DFT results

monoclinic Sr₂GdRuO₆ (space group P2₁/c), (010) surface, top layer O, then O and Sr, from the bulk band edges; r2SCAN; ionization energy: 5.43 eV
orthorhombic disilicon dinitride oxide, P interstitial migration, singly negative; HSE06 (remark: this method missed its lab check); migration energy along the [0 0 1] direction: 1.38 eV